According to GGA-PBEsol, Cs$_2$PoI$_6$ (Fm$\bar{3}$m, No. 225) has an E$_{form}$ of -1.1 eV/atom.